Relaxed structures from a DFT study of an O vacancy near the interface of SiO2 on Si(110)

They can include metastable forms and reference structures, such as a clean host or a free molecule. Learned potentials proposed many of the starting structures, and made any amorphous part.

A periodic cell (H12O145Si304, charge +2), relaxed in HSE06:
461
Lattice="10.8886 11.5491 0 -10.8886 11.5491 0 -0.1241 0.8352 31.0585" pbc="T T T"
Si 1.52 15.685 0.522
Si 1.578 4.147 0.596
Si -2.915 17.645 0.638
Si -2.926 6.097 0.666
Si 2.895 6.109 0.711
Si 1.438 7.929 0.733
Si -8.162 9.889 0.744
Si 2.728 9.892 0.746
Si -9.366 11.895 0.665
Si 1.507 11.889 0.651
Si -2.953 13.722 0.664
Si 7.922 13.743 0.655
Si 2.856 17.638 0.67
Si 1.415 19.485 0.701
Si -2.818 9.932 0.843
Si 8.026 9.983 0.823
Si -7.956 13.775 0.812
Si 2.903 13.785 0.764
Si -4.197 8.047 0.899
Si 6.712 8.053 0.872
Si -4.248 11.771 0.878
Si 6.597 11.811 0.873
Si -4.205 15.7 0.87
Si 6.668 15.71 0.877
Si -1.375 2.227 2.447
Si 0.037 15.684 2.435
Si 0.021 0.326 2.518
Si 0.044 4.141 2.46
Si -1.363 6.055 2.471
Si 0.019 11.865 2.522
Si -1.374 13.768 2.458
Si -1.362 17.604 2.454
Si -0.01 7.976 2.591
Si -1.337 9.927 2.645
Si -0.007 19.525 2.578
Si -1.332 21.485 2.596
Si 4.102 6.064 2.716
Si -6.888 9.896 2.724
Si 4 9.9 2.721
Si 4.057 17.613 2.698
Si -5.51 8.004 2.804
Si 5.398 8.018 2.785
Si -5.535 11.809 2.8
Si 5.319 11.835 2.792
Si -6.813 13.772 2.825
Si 4.034 13.79 2.797
Si -5.47 15.687 2.806
Si 5.388 15.695 2.8
Si 1.298 4.14 4.493
Si -2.698 6.052 4.471
Si 8.188 9.921 4.535
Si -9.586 11.845 4.524
Si 1.3 11.841 4.524
Si -2.697 13.756 4.464
Si 8.188 13.765 4.455
Si 1.284 15.691 4.478
Si -2.692 17.603 4.46
Si 1.3 19.527 4.549
Si 2.664 6.056 4.563
Si -4.054 7.979 4.617
Si 1.306 7.972 4.554
Si 6.847 7.987 4.6
Si -8.251 9.908 4.6
Si -2.704 9.909 4.572
Si 2.638 9.906 4.598
Si -4.06 11.83 4.601
Si 6.822 11.839 4.576
Si -8.245 13.769 4.637
Si 2.628 13.773 4.628
Si -4.039 15.683 4.616
Si 6.834 15.685 4.606
Si 2.651 17.605 4.561
Si -1.384 2.204 6.421
Si -0.034 4.132 6.436
Si -1.388 6.053 6.437
Si -1.383 13.749 6.423
Si -0.04 15.681 6.427
Si -1.387 17.606 6.429
Si -0.031 0.284 6.461
Si 4.067 6.049 6.462
Si -5.461 7.973 6.501
Si -0.032 7.97 6.484
Si 5.433 7.976 6.485
Si -6.826 9.902 6.481
Si -1.377 9.899 6.5
Si 4.066 9.904 6.473
Si -5.461 11.83 6.492
Si -0.033 11.826 6.462
Si 5.429 11.833 6.477
Si -6.823 13.758 6.505
Si 4.062 13.759 6.491
Si -5.452 15.678 6.496
Si 5.434 15.677 6.493
Si 4.062 17.597 6.456
Si -0.035 19.525 6.477
Si -1.377 21.457 6.473
Si -2.753 13.745 8.347
Si 1.343 15.672 8.348
Si 1.343 4.123 8.359
Si -2.755 6.048 8.363
Si 2.708 6.045 8.384
Si -4.115 7.97 8.426
Si 1.351 7.969 8.391
Si 6.777 7.972 8.409
Si -8.179 9.895 8.407
Si -2.756 9.893 8.403
Si 2.71 9.895 8.399
Si 8.134 9.897 8.379
Si -9.537 11.822 8.377
Si -4.111 11.82 8.409
Si 1.349 11.82 8.373
Si 6.779 11.823 8.396
Si -8.184 13.75 8.412
Si 2.703 13.747 8.401
Si 8.14 13.746 8.352
Si -4.107 15.672 8.412
Si 6.782 15.669 8.408
Si -2.754 17.598 8.355
Si 2.708 17.593 8.377
Si 1.352 19.518 8.384
Si -1.376 2.187 10.27
Si -0.026 4.12 10.278
Si -1.384 6.044 10.279
Si 4.06 6.042 10.311
Si -0.017 7.963 10.312
Si 5.42 7.965 10.331
Si -6.827 9.887 10.339
Si -1.377 9.885 10.307
Si 4.063 9.889 10.326
Si -10.905 11.812 10.295
Si -5.473 11.812 10.325
Si -0.024 11.812 10.288
Si 5.42 11.815 10.314
Si -6.829 13.739 10.33
Si -1.382 13.739 10.258
Si 4.058 13.738 10.32
Si -5.474 15.667 10.324
Si -0.024 15.666 10.269
Si 5.419 15.66 10.321
Si -1.38 17.593 10.268
Si 4.066 17.587 10.3
Si -0.012 19.511 10.304
Si -1.37 21.435 10.28
Si -5.468 7.964 10.35
Si 1.331 4.116 12.205
Si -2.747 6.033 12.201
Si 2.694 6.037 12.225
Si 1.333 7.958 12.249
Si 6.797 7.966 12.243
Si -2.732 9.879 12.228
Si 2.693 9.883 12.243
Si 8.164 9.88 12.196
Si -9.55 11.799 12.228
Si -4.099 11.795 12.229
Si 1.328 11.8 12.216
Si 6.801 11.797 12.215
Si -8.208 13.733 12.232
Si -2.757 13.733 12.168
Si 2.68 13.728 12.223
Si 8.156 13.73 12.196
Si -4.106 15.662 12.23
Si 1.336 15.664 12.195
Si 6.794 15.651 12.223
Si -2.739 17.583 12.193
Si 2.705 17.581 12.21
Si 1.347 19.506 12.236
Si -4.1 7.966 12.272
Si -8.185 9.882 12.266
Si -1.351 2.176 14.1
Si -0.01 4.113 14.135
Si -1.403 6.026 14.122
Si 4.079 6.042 14.13
Si -5.468 11.8 14.142
Si -0.047 11.803 14.124
Si 5.425 11.797 14.123
Si -6.824 13.705 14.126
Si -1.378 13.728 14.055
Si 4.075 13.707 14.111
Si -5.483 15.637 14.144
Si -0.018 15.644 14.117
Si 5.421 15.632 14.13
Si -1.376 17.583 14.106
Si 4.101 17.586 14.102
Si -1.363 21.413 14.109
Si -0.042 7.938 14.169
Si -5.466 7.969 14.205
Si 5.406 7.97 14.155
Si -6.843 9.88 14.214
Si -1.396 9.866 14.163
Si 4.034 9.883 14.186
Si -0.004 19.493 14.167
Si -0.011 23.346 14.156
Si 1.474 15.616 15.95
Si 1.479 4.09 15.974
Si -2.817 6.021 16.002
Si -2.821 9.876 16.041
Si 8.101 9.873 15.974
Si 6.813 11.827 16.02
Si -2.68 13.718 15.983
Si 8.226 13.733 16.033
Si -4.1 15.612 16.039
Si 6.787 15.612 16.038
Si -2.797 17.557 15.977
Si 2.745 17.566 15.994
Si 2.745 6.066 16.056
Si 1.256 7.912 16.137
Si 6.729 7.957 16.107
Si 2.561 9.867 16.058
Si -9.568 11.809 16.109
Si -4.109 11.826 16.053
Si 1.288 11.843 16.057
Si -8.12 13.683 16.07
Si 2.785 13.669 16.057
Si 1.346 19.465 16.11
Si -4.187 7.957 16.196
Si -8.208 9.869 16.167
Si -1.397 5.882 17.831
Si -1.368 17.424 17.799
Si -1.407 21.385 17.836
Si -1.25 2.287 17.949
Si 0.189 4.16 17.874
Si -1.489 9.929 17.943
Si 5.402 11.695 17.888
Si -1.25 13.834 17.866
Si 0.198 15.682 17.859
Si 4.042 17.492 17.941
Si 4.08 5.965 18.017
Si -0.239 7.923 17.997
Si 5.219 8.023 17.98
Si 3.841 9.976 18.001
Si -5.427 11.765 18.007
Si -0.064 11.785 17.998
Si -6.765 13.701 18.009
Si 4.146 13.68 18.009
Si -5.415 15.62 18.003
Si 5.465 15.615 17.989
Si -0.136 19.42 17.957
Si -0.071 23.313 18.04
Si -5.61 7.905 18.165
Si -6.906 9.947 18.165
O -2.333 14.253 19.039
O -2.294 17.016 19.12
O -2.276 5.435 19.166
O 8.528 9.756 19.223
O 6.301 11.21 19.247
H -7.66 13.724 19.204
H 3.256 13.654 19.205
O 8.609 14.238 19.181
O 1.044 4.337 19.292
O -2.35 10.073 19.346
O -4.468 11.665 19.341
O 1.018 15.815 19.304
O 3.089 17.442 19.277
O 3.156 5.933 19.37
O -10.08 11.543 19.413
O 0.845 11.606 19.362
O 6.375 15.613 19.372
O -4.514 15.663 19.394
O 6.205 8.329 19.506
O 3.092 10.249 19.457
O -7.78 10.271 19.543
O -4.827 7.614 19.605
Si -2.941 4.07 19.729
Si -2.922 15.618 19.665
Si 7.056 9.915 19.752
Si 1.921 5.333 20.221
Si 1.927 16.825 20.194
Si 0.269 7.911 20.273
Si 1.747 10.648 20.299
Si -3.461 10.802 20.257
Si 0.305 19.406 20.258
Si -9.146 10.613 20.356
O 1.045 9.262 20.721
O 1.059 20.754 20.746
O 1.053 6.574 20.769
O 1.05 18.053 20.77
H -1.042 7.921 20.945
H -1.031 19.41 20.883
Si -4.771 8.128 21.13
O -4.223 9.645 21.089
Si 6.139 8.135 21.227
O -2.552 15.521 21.21
O -2.691 4.038 21.305
O 6.869 9.597 21.325
O -2.814 11.832 21.323
O 2.578 16.052 21.445
O 2.484 4.545 21.501
O 4.621 8.117 21.735
O -8.994 11.409 21.746
O 1.979 11.438 21.68
O -6.235 8.157 21.836
O -3.912 18.557 22.009
O -3.87 7.152 22.083
O 3.021 13.642 22.379
O -7.967 13.653 22.357
O -5.982 15.414 22.354
Si -7.586 15.206 22.541
O 4.957 15.397 22.5
Si 3.332 15.208 22.564
Si -2.201 4.526 22.739
Si -2.151 15.981 22.674
O -1.675 17.539 22.734
O -1.698 6.067 22.796
Si -3.22 12.285 22.819
O -4.315 13.463 22.823
Si -8.899 12.481 22.945
Si 2.052 12.475 22.912
O -0.935 15.118 23.238
Si -2.763 18.611 23.213
O -1.017 3.578 23.266
Si -2.751 7.219 23.271
O -2.406 20.2 23.315
Si -6.412 8.301 23.438
Si 4.425 8.258 23.358
O -2.427 8.811 23.431
O 0.659 13.093 23.445
Si -4.834 14.878 23.374
O 0.566 1.545 23.454
O 7.182 11.008 23.457
O -3.539 15.844 23.514
O -3.916 11.056 23.565
O -1.908 12.712 23.636
O 6.391 13.474 23.601
O -3.528 4.348 23.667
O 3.255 9.262 23.73
Si 5.996 15.065 23.687
O -7.574 9.336 23.813
O 5.873 8.811 23.883
O 4.094 6.813 23.984
Si 7.318 9.507 24.031
Si -0.71 13.712 24.007
Si -0.665 2.282 24.149
O 2.936 4.026 24.084
O -4.998 8.778 24.072
Si 7.431 12.417 24.11
O 8.946 12.802 24.137
O 2.871 15.609 24.069
O 4.032 18.41 24.06
Si -3.625 9.625 24.208
O 2.711 11.73 24.194
O -8.246 11.795 24.255
H 0.544 20.626 24.482
O 0.815 10.013 24.568
O 0.834 21.532 24.584
H 0.374 9.169 24.666
Si 2.399 10.235 24.713
O -2.991 6.824 24.845
Si -8.473 10.277 24.775
O -5.539 14.808 24.837
O -3.089 18.283 24.777
O 5.272 15.224 25.11
Si -6.978 15.336 25.365
Si 3.627 6.688 25.542
Si 3.711 15.483 25.453
O 7.696 9.725 25.608
O -0.777 14.021 25.601
Si 3.449 18.354 25.575
O 1.868 18.722 25.606
O -0.563 2.678 25.71
O 2.044 6.998 25.677
H 6.984 12.105 25.706
O -3.236 9.87 25.753
O -0.696 18.691 25.931
O -0.559 7.207 25.972
O 4.031 5.234 26.1
Si -2.039 6.52 26.119
O -1.853 16.372 26.111
Si -2.14 17.955 26.066
O -1.754 4.933 26.201
O 2.902 10.02 26.243
O 3.625 16.89 26.225
O 4.441 7.868 26.294
O -8.033 10.094 26.326
H -4.078 12.231 26.263
O -7.604 14.243 26.349
O 3.156 14.254 26.316
O -6.599 7.895 26.394
Si 6.896 10.69 26.593
O 5.37 10.343 26.7
Si 0.712 18.631 26.731
Si 0.847 7.056 26.769
Si -4.057 10.858 26.761
Si -1.431 14.947 26.76
Si -1.351 3.519 26.856
O -5.553 10.303 26.882
Si 4.134 9.299 26.98
Si -6.811 9.345 27.08
O -2.753 7.077 27.449
O 8.173 14.386 27.427
O -2.852 18.547 27.386
O -2.75 14.314 27.454
O 1.352 12.845 27.636
O -9.488 12.877 27.626
O 0.889 17.308 27.61
O 0.936 5.749 27.675
O 1.077 8.302 27.752
Si -8.209 13.843 27.778
Si 2.61 13.835 27.77
O 0.881 19.854 27.75
O 7.555 11.067 27.963
O -0.411 15.159 27.996
O -0.407 3.65 28.152
O -3.392 10.796 28.229
O -1.029 11.991 28.393
O 9.892 12.117 28.366
O 2.21 3.643 28.543
O -1.168 9.395 28.536
O 2.156 15.186 28.535
O -1.279 21.063 28.529
O -6.986 8.992 28.646
O 4.026 9.008 28.552
O 3.748 13.058 28.617
Si 0.79 16.047 28.6
Si 0.853 4.504 28.678
O -3.54 4.982 28.693
O -7.129 13.036 28.667
O -3.508 16.479 28.723
Si -3.486 6.58 28.798
Si 0.527 12.106 28.809
Si -10.322 12.157 28.798
O 5.934 14.391 28.83
Si -3.425 14.883 28.814
Si 7.445 14.939 28.785
Si -3.502 18.071 28.789
O -4.988 7.182 28.866
Si 0.388 9.173 28.913
Si -1.954 10.76 28.915
Si 8.914 10.932 28.852
O -4.945 14.375 28.898
O -5.007 18.663 28.868
Si 0.278 20.769 28.91
O 1.071 22.177 28.945
O 1.129 10.611 28.973
Si -6.123 8.043 29.646
Si 4.79 8.042 29.625
Si -6.069 13.603 29.746
Si 4.807 13.632 29.698
O -2.613 6.985 30.11
O -2.572 14.468 30.134
O 8.275 14.504 30.113
O 0.559 16.486 30.136
O -2.615 18.537 30.071
O 0.641 4.952 30.206
O -10.2 12.891 30.228
O 0.651 12.87 30.227
O 3.714 7.128 30.406
O 0.497 8.509 30.372
O 8.628 11.021 30.409
O 3.74 18.605 30.417
O 0.381 20.13 30.38
O -2.064 10.846 30.513
O 5.581 9.02 30.623
O -5.354 12.439 30.599
O 5.534 12.477 30.56
O -5.36 9.009 30.682
H -7.355 10.723 30.653
H 3.543 10.707 30.659
O -6.867 14.59 30.744
O 4.004 14.606 30.702
H -5.298 16.596 30.804
H 5.595 16.603 30.794

A periodic cell (H12O145Si304, charge +1, net moment 1 μB), relaxed in HSE06:
461
Lattice="10.8886 11.5491 0 -10.8886 11.5491 0 -0.1241 0.8352 31.0585" pbc="T T T"
Si 1.528 15.653 0.541
Si 1.531 4.094 0.559
Si -9.38 11.864 0.64
Si 1.509 11.864 0.644
Si 7.928 13.718 0.65
Si 2.867 6.048 0.702
Si -2.93 6.084 0.656
Si 1.442 7.9 0.7
Si -8.16 9.868 0.736
Si 2.729 9.867 0.735
Si -2.958 13.709 0.66
Si -2.931 17.631 0.66
Si 2.87 17.604 0.688
Si 1.438 19.452 0.698
Si -2.825 9.928 0.827
Si 8.056 9.934 0.82
Si -7.975 13.748 0.794
Si 2.909 13.754 0.784
Si -4.201 8.036 0.88
Si 6.685 8.036 0.869
Si -4.261 11.763 0.865
Si 6.624 11.771 0.855
Si -4.212 15.682 0.876
Si 6.673 15.688 0.871
Si 0.03 4.118 2.449
Si 0.032 15.669 2.44
Si 0.012 0.299 2.508
Si -1.381 2.203 2.45
Si -1.367 6.041 2.462
Si 0.015 11.848 2.513
Si -1.378 13.751 2.454
Si -1.366 17.59 2.462
Si -0.006 7.959 2.568
Si -1.342 9.909 2.632
Si -0.006 19.509 2.568
Si -1.345 21.459 2.623
Si 4.076 6.04 2.715
Si -6.891 9.882 2.718
Si 3.998 9.884 2.715
Si 4.073 17.591 2.707
Si -5.506 7.993 2.794
Si 5.383 7.994 2.787
Si -5.542 11.798 2.791
Si 5.343 11.804 2.781
Si -6.828 13.755 2.811
Si 4.055 13.761 2.803
Si -5.486 15.669 2.805
Si 5.402 15.672 2.801
Si 1.29 4.127 4.483
Si -2.697 6.042 4.465
Si 1.301 7.964 4.542
Si -9.592 11.83 4.515
Si 1.298 11.831 4.517
Si -2.7 13.746 4.46
Si 8.188 13.746 4.459
Si 1.289 15.678 4.477
Si -2.697 17.592 4.464
Si 1.301 19.513 4.54
Si 2.655 6.044 4.567
Si -4.054 7.97 4.609
Si 6.834 7.971 4.603
Si -8.253 9.896 4.595
Si -2.704 9.9 4.564
Si 2.636 9.897 4.593
Si 8.183 9.901 4.555
Si -4.063 11.82 4.59
Si 6.823 11.822 4.582
Si -8.253 13.755 4.629
Si 2.635 13.757 4.625
Si -4.047 15.671 4.612
Si 6.841 15.671 4.609
Si 2.655 17.593 4.561
Si -1.384 2.195 6.421
Si -0.037 4.126 6.43
Si -1.388 6.049 6.431
Si -1.385 13.745 6.421
Si -0.037 15.675 6.425
Si -1.388 17.599 6.429
Si -0.031 0.274 6.457
Si 4.061 6.043 6.464
Si -5.461 7.969 6.495
Si -0.032 7.967 6.476
Si 5.427 7.969 6.489
Si -6.827 9.897 6.475
Si -1.378 9.896 6.494
Si 4.061 9.898 6.472
Si -5.462 11.825 6.484
Si -0.033 11.823 6.457
Si 5.426 11.826 6.477
Si -6.827 13.752 6.497
Si 4.062 13.753 6.493
Si -5.455 15.672 6.495
Si 5.435 15.671 6.492
Si 4.063 17.591 6.457
Si -0.032 19.516 6.473
Si -1.377 21.446 6.483
Si -2.753 13.747 8.348
Si 1.342 15.673 8.347
Si 1.342 4.123 8.353
Si -2.755 6.049 8.357
Si 2.706 6.046 8.386
Si -4.114 7.971 8.42
Si 1.349 7.971 8.386
Si 6.775 7.972 8.412
Si -8.178 9.895 8.403
Si -2.756 9.895 8.399
Si 2.708 9.897 8.398
Si 8.134 9.896 8.385
Si -9.537 11.822 8.372
Si -4.111 11.822 8.403
Si 1.347 11.822 8.372
Si 6.779 11.823 8.395
Si -8.184 13.75 8.406
Si 2.703 13.749 8.402
Si 8.14 13.746 8.35
Si -4.109 15.673 8.411
Si 6.782 15.67 8.407
Si -2.755 17.598 8.354
Si 2.71 17.593 8.378
Si 1.353 19.518 8.381
Si -1.376 2.194 10.266
Si -0.025 4.126 10.273
Si 4.061 6.05 10.313
Si -1.384 6.052 10.271
Si -5.466 7.971 10.346
Si -0.016 7.971 10.308
Si 5.42 7.973 10.336
Si -6.826 9.894 10.334
Si -1.377 9.893 10.304
Si 4.062 9.897 10.326
Si -10.904 11.819 10.292
Si -5.471 11.82 10.32
Si -0.024 11.82 10.288
Si 5.42 11.822 10.312
Si -6.829 13.747 10.325
Si -1.383 13.747 10.262
Si 4.058 13.745 10.321
Si -5.473 15.674 10.325
Si -0.025 15.674 10.267
Si 5.42 15.667 10.321
Si -1.382 17.601 10.266
Si 4.067 17.594 10.302
Si -0.011 19.518 10.301
Si -1.369 21.442 10.283
Si 1.334 4.13 12.2
Si -2.745 6.047 12.192
Si 2.696 6.051 12.227
Si 1.334 7.972 12.245
Si 6.796 7.982 12.25
Si -2.729 9.892 12.227
Si 2.692 9.898 12.244
Si 8.165 9.894 12.198
Si -9.548 11.812 12.224
Si -4.097 11.809 12.224
Si 1.327 11.815 12.219
Si 6.802 11.811 12.212
Si -8.205 13.746 12.228
Si -2.755 13.747 12.177
Si 2.679 13.743 12.223
Si 8.157 13.744 12.192
Si -4.105 15.676 12.231
Si 1.334 15.678 12.193
Si 6.795 15.665 12.223
Si -2.739 17.599 12.19
Si 2.706 17.595 12.213
Si 1.348 19.519 12.233
Si -4.098 7.979 12.268
Si -8.183 9.895 12.26
Si -1.346 2.198 14.093
Si -0.004 4.135 14.131
Si -1.397 6.047 14.109
Si 4.083 6.065 14.133
Si -5.466 11.819 14.135
Si -0.045 11.823 14.132
Si 5.424 11.819 14.117
Si -6.82 13.726 14.121
Si -1.379 13.748 14.07
Si 4.075 13.728 14.111
Si -5.481 15.658 14.146
Si -0.019 15.665 14.114
Si 5.423 15.652 14.133
Si -1.377 17.606 14.101
Si 4.102 17.606 14.108
Si -1.362 21.434 14.109
Si -5.464 7.989 14.201
Si -0.036 7.958 14.168
Si 5.407 7.995 14.166
Si -6.841 9.9 14.207
Si -1.393 9.884 14.163
Si 4.032 9.905 14.188
Si -0.001 19.514 14.165
Si -0.009 23.367 14.152
Si 1.476 15.644 15.942
Si 1.491 4.12 15.968
Si -2.812 6.049 15.984
Si -2.818 9.899 16.043
Si 8.1 9.901 15.971
Si -4.107 11.849 16.046
Si 6.813 11.855 16.009
Si -2.683 13.744 16.003
Si 8.228 13.759 16.021
Si -4.1 15.64 16.044
Si 6.792 15.639 16.04
Si -2.804 17.59 15.967
Si 2.749 17.592 16.003
Si 2.76 6.096 16.066
Si 1.264 7.939 16.137
Si 6.723 7.989 16.125
Si 2.566 9.895 16.067
Si -9.564 11.837 16.102
Si 1.288 11.87 16.068
Si -8.113 13.71 16.067
Si 2.786 13.697 16.058
Si 1.349 19.492 16.108
Si -4.188 7.98 16.192
Si -8.205 9.896 16.157
Si -1.387 5.922 17.806
Si 0.187 15.72 17.839
Si -1.37 17.469 17.778
Si -1.406 21.424 17.83
Si -1.245 2.32 17.931
Si 0.193 4.192 17.86
Si -1.484 9.957 17.946
Si 5.405 11.732 17.878
Si -1.254 13.872 17.892
Si -0.136 19.46 17.949
Si 4.095 6.001 18.035
Si -0.225 7.955 18.002
Si 5.234 8.065 18.029
Si 3.846 10.012 18.013
Si -5.426 11.795 17.996
Si -0.065 11.819 18.014
Si -6.758 13.735 18.007
Si 4.15 13.716 18.008
Si 5.476 15.647 17.999
Si -5.402 15.655 18.016
Si 4.04 17.515 17.958
Si -0.066 23.348 18.032
Si -5.613 7.933 18.163
Si -6.904 9.977 18.154
O -2.287 5.482 19.123
O -2.291 14.316 19.096
O 8.607 14.28 19.15
O -2.3 17.076 19.096
O 8.531 9.795 19.214
O 6.315 11.264 19.226
H -7.656 13.748 19.198
H 3.26 13.685 19.203
O 1.043 4.369 19.277
O -2.353 10.093 19.344
O -4.455 11.702 19.32
O 0.996 15.862 19.282
O 3.097 17.445 19.299
O 3.157 5.956 19.375
O -10.069 11.587 19.399
O 0.842 11.633 19.376
O 6.386 15.65 19.379
O -4.495 15.692 19.401
O 6.203 8.398 19.549
O -7.779 10.303 19.526
O 3.1 10.306 19.463
O -4.824 7.664 19.6
Si -2.923 4.114 19.713
Si -2.904 15.689 19.69
Si 7.068 9.979 19.762
Si 1.924 5.347 20.223
Si -3.458 10.841 20.249
Si 1.902 16.854 20.196
Si 0.287 7.938 20.283
Si -9.138 10.656 20.347
Si 1.756 10.687 20.318
Si 0.295 19.455 20.254
O 1.07 9.287 20.721
O 1.055 20.802 20.731
O 1.06 6.591 20.773
O 1.039 18.099 20.751
H -1.026 7.957 20.947
H -1.039 19.465 20.879
Si -4.79 8.182 21.126
O -4.234 9.698 21.085
O -2.535 15.671 21.234
O -2.605 4.102 21.271
Si 6.144 8.246 21.297
O 6.889 9.7 21.338
O -2.803 11.877 21.299
O 2.486 4.527 21.479
O 2.481 16.055 21.458
O -8.968 11.458 21.727
O 1.977 11.479 21.696
O -6.265 8.224 21.804
O 4.624 8.225 21.787
O -3.911 7.209 22.093
O -3.902 18.68 22.082
O -7.836 13.648 22.347
O -5.955 15.502 22.35
O 3.074 13.664 22.381
O 4.922 15.551 22.395
Si -7.55 15.224 22.527
Si 3.33 15.249 22.543
Si -2.171 4.606 22.723
Si -2.145 16.115 22.713
O -1.71 6.164 22.777
Si -3.196 12.361 22.791
Si 7.657 12.438 22.815
O -4.283 13.547 22.776
O -1.689 17.678 22.801
Si -8.839 12.526 22.932
Si 2.073 12.524 22.928
O 6.51 13.563 22.951
O -0.936 3.732 23.254
Si -2.788 7.272 23.279
O -0.927 15.234 23.256
Si -2.773 18.761 23.309
O 0.677 1.689 23.41
Si -6.442 8.343 23.411
Si 4.423 8.335 23.42
O -2.471 8.864 23.442
O 0.685 13.2 23.415
Si -4.814 14.944 23.367
Si 6.044 15.019 23.447
O -3.531 15.917 23.544
O -2.463 20.349 23.461
O -3.535 4.406 23.59
O -3.891 11.147 23.561
O 7.065 11.145 23.565
O -1.874 12.801 23.578
O 9.006 12.849 23.598
O -7.659 9.313 23.781
O 3.207 9.296 23.766
Si -0.689 2.307 23.982
O 4.092 6.862 23.996
O -5.055 8.897 24.045
O 5.846 8.899 23.96
Si -0.688 13.805 23.982
O 4.085 18.428 24.018
O 2.94 4.032 24.062
O 2.896 15.614 24.067
Si -3.658 9.703 24.199
Si 7.256 9.693 24.186
O -8.23 11.792 24.24
O 2.676 11.769 24.229
O 0.784 10.069 24.614
H 0.406 20.735 24.637
O 0.795 21.608 24.616
H 0.345 9.229 24.741
O -3.033 6.848 24.842
Si -8.501 10.283 24.766
Si 2.375 10.273 24.765
O -5.538 14.815 24.818
O 5.317 14.94 24.894
O -3.073 18.34 24.853
Si -6.982 15.334 25.348
Si 3.839 15.392 25.376
Si 3.606 6.689 25.544
Si 3.559 18.285 25.547
O -0.754 2.552 25.587
O -0.77 14.059 25.586
O 1.96 18.567 25.629
O 2.009 6.947 25.664
O -3.28 9.929 25.75
O 7.583 9.885 25.749
O -0.589 7.159 25.946
O -0.628 18.69 25.946
O -1.809 4.889 26.146
O 4.021 5.227 26.085
Si -2.071 6.481 26.095
O -1.825 16.402 26.141
O 3.901 16.82 26.134
Si -2.093 17.992 26.106
H 6.705 12.242 26.238
O 4.38 7.855 26.337
O 2.869 10.018 26.287
O -8.023 10.057 26.301
H -4.174 12.266 26.285
O -7.611 14.228 26.321
O 3.225 14.245 26.313
O -6.551 7.87 26.375
Si 0.814 7.029 26.75
Si 0.786 18.586 26.736
Si -1.416 3.448 26.763
Si -4.098 10.893 26.78
Si 6.781 10.882 26.766
Si -1.419 14.965 26.763
O -5.57 10.292 26.947
O 5.311 10.281 26.952
Si -6.814 9.305 27.073
Si 4.081 9.274 27.062
O -2.758 7.04 27.44
O -2.746 14.33 27.447
O 8.14 14.36 27.435
O -2.78 18.562 27.444
O -9.5 12.845 27.606
O 1.381 12.84 27.614
O 0.895 5.756 27.706
O 1.024 8.302 27.704
Si -8.226 13.82 27.747
Si 2.649 13.824 27.75
O 0.901 17.291 27.662
O 0.99 19.839 27.716
O -0.397 3.589 28.013
O -0.396 15.132 28.006
O -3.39 10.854 28.229
O 7.496 10.876 28.21
O -1.011 12.009 28.382
O 9.879 12.022 28.373
O 2.19 3.623 28.507
O -1.188 9.413 28.533
O 2.181 15.167 28.525
O -1.207 20.974 28.535
Si 0.811 4.454 28.63
O -7.011 8.927 28.635
O 3.874 8.88 28.616
O -7.133 13.031 28.641
O 3.76 13.039 28.625
Si 0.808 16.01 28.617
O -3.522 4.961 28.723
O -3.511 16.484 28.735
Si -3.481 6.557 28.796
Si -10.335 12.112 28.776
Si 0.551 12.106 28.786
Si -3.428 14.889 28.807
Si 7.455 14.916 28.796
Si -3.488 18.079 28.808
O -4.986 7.151 28.871
Si 0.373 9.17 28.883
Si -1.951 10.791 28.906
Si 8.932 10.812 28.897
O -4.948 14.375 28.889
O 5.938 14.392 28.88
O -4.997 18.661 28.879
Si 0.353 20.725 28.886
O 1.116 22.151 28.944
O 1.126 10.601 28.952
Si -6.129 8.007 29.641
Si 4.755 7.981 29.642
Si -6.08 13.599 29.724
Si 4.81 13.608 29.711
O -2.609 6.984 30.105
O -2.581 14.462 30.13
O 8.302 14.485 30.119
O -2.612 18.522 30.107
O 0.579 4.851 30.178
O -10.201 12.865 30.203
O 0.68 12.861 30.211
O 0.571 16.427 30.159
O 0.495 8.496 30.34
O 0.474 20.06 30.348
O 3.746 7.004 30.445
O 3.751 18.567 30.433
O -2.06 10.874 30.507
O 8.813 10.9 30.497
O -5.365 12.438 30.586
O 5.527 12.446 30.571
O -5.371 8.991 30.668
O 5.518 8.979 30.651
H -7.343 10.704 30.654
H 3.547 10.701 30.652
O -6.885 14.577 30.727
O 4.002 14.577 30.72
H -5.298 16.572 30.806
H 5.587 16.579 30.801
